Simulation summary

r2SCAN meta-GGA gives a Zn atom (bonded to 4 O; 3.43 Å from the defect) at an O vacancy holding one H (charge +1; as H on metal; the missing O was bonded to 1 Ga and 3 Zn; nearest metals Ga at 1.9 Å, Zn at 2.1 Å, Zn at 2.7 Å, Zn at 3.3 Å and Zn at 3.4 Å) in low-density amorphous InGaZnO4 (5.53 g/cm³) (remark: such values missed their lab check; a learned potential made the glass; the sign means little, as η is near 1) a ⁶⁷Zn NQCC (C_Q) of -25.1 MHz and an EFG asymmetry parameter η of 0.99.